crystal  case  functional  remark  Ga 1s XPS binding energy shift (initial-state approximation) referenced to the mean of all Ga sites in the defect-free film [eV]  ΔEB(Ga 1s, initial state) with respect to the same site in the defect-free cell [eV]
amorphous InGaZnO4  Ga atom (with a share of the trapped electrons; neighbours O at 1.85, 1.86 and 1.93 Å; nearest metal In at 2.73 Å; 1.71 Å from the defect) at an O vacancy (charge 0; the missing O was bonded to 2 In and 1 Ga; nearest metals In at 1.4 Å, Ga at 1.7 Å, In at 2.2 Å, Ga at 3.7 Å and Ga at 3.7 Å)  DFT (r2SCAN)  not checked against measurements; a learned potential made the glass; with the core hole its sign may differ  0.46  0.49
Ga2O3 with an amorphous structure  Ga atom (with a share of the trapped electrons; neighbours O at 1.87, 1.87 and 1.88 Å; nearest metal Ga at 2.38 Å; 4.71 Å from the defect) at interstitial H (charge -1; as a hydroxyl; nearest metals Ga at 2.4 Å, Ga at 2.4 Å, Ga at 2.8 Å, Ga at 3.0 Å and Ga at 3.3 Å)  DFT (r2SCAN)  not checked against measurements; a learned potential made the glass; metals trap two of the electrons, and in HSE06 such forms are almost never as stable as charge +1; includes a lasting rearrangement of the glass; without the cell's charged background, about 0.2 eV higher per unit of positive charge; with the core hole its sign may differ  -0.27  0.06